tetragonal KLaO$_8$W$_2$ in I-4, No. 82 by r²SCAN → net spin moment 0.00 μB/atom
orthorhombic Br$_4$O$_6$Os$_3$ in Pmmm, No. 47 by r2SCAN+rVV10 → atomic volume 18.3 Å3/atom